DFT results

crystal	symmetry	case	functional	remark	result
La4Os4AlGa	C2, #5	-	WC	-	density of states within about 0.2 eV of the Fermi level 0.791 states/eV per atom
Tl2WBr6	Fm-3m	-3% biaxial strain in the (111) plane	vdW-DF3-opt1	-	density of states within about 0.2 eV of the Fermi level 0.944 states/eV per atom; energy relative to the unstrained cell 9.335 meV/atom; mean in-plane stress, positive in tension -1.910 GPa
Ti3Ru2Cu	P-3m1, #164	-	PBEsol	-	density of states within about 0.2 eV of the Fermi level 0.596 states/eV per atom
FeRhPt4	Amm2, #38	-	PBEsol	-	density of states within about 0.2 eV of the Fermi level 1.240 states/eV per atom; spin polarisation near the Fermi level 17.07 %; largest spin moment on one atom 3.131 μB
Co3Pd	Pmmn, #59	on the lattice of Co3Ni	HSE06	-	density of states within about 0.2 eV of the Fermi level 0.312 states/eV per atom; spin polarisation near the Fermi level -49.29 %; largest spin moment on one atom 2.097 μB
Mg5Zn	Amm2, #38	+3% biaxial strain in the (100) plane	rMS-RPBEl	-	density of states within about 0.2 eV of the Fermi level 0.334 states/eV per atom
Hg3Ni4Si	P4/mmm, #123	at 9 GPa	GAM	-	density of states within about 0.2 eV of the Fermi level 0.434 states/eV per atom
PbTe	Pm-3m, #221	at 4.5 GPa	BEEF-vdW	-	density of states within about 0.2 eV of the Fermi level 0.620 states/eV per atom; mean Fermi velocity 6.361 10⁵ m/s
CaFeIrGe2	I-4m2, #119	-	BLYP	-	density of states within about 0.2 eV of the Fermi level 0.674 states/eV per atom; spin polarisation near the Fermi level -54.13 %; largest spin moment on one atom 1.033 μB
MoW6Al	R-3m, #166	-	LDA	-	density of states within about 0.2 eV of the Fermi level 0.567 states/eV per atom
Ti5Cr	Cmmm, #65	+3% shear strain between [001] and [010]	PBEsol	-	density of states within about 0.2 eV of the Fermi level 1.302 states/eV per atom; energy relative to the unstrained cell 1.879 meV/atom; shear stress 1.319 GPa
Al5N2P2Sb	I-4m2	-	revTPSS	doubtful	density of states within about 0.2 eV of the Fermi level 0.154 states/eV per atom
Ti3Ru2Fe	P4/mmm, #123	at 12 GPa	MS2	-	density of states within about 0.2 eV of the Fermi level 0.234 states/eV per atom
Sc2SnO	P6_3/mmc, #194	-	LDA	-	density of states within about 0.2 eV of the Fermi level 0.456 states/eV per atom
Cu3Ni3Cd2	Pmmm, #47	-	LDA	-	density of states within about 0.2 eV of the Fermi level 0.498 states/eV per atom
Ta2NbN3	P-6	+1.5% biaxial strain in the (0001) plane	PBEsol	-	density of states within about 0.2 eV of the Fermi level 0.114 states/eV per atom; energy relative to the unstrained cell 10.10 meV/atom; mean in-plane stress, positive in tension 9.701 GPa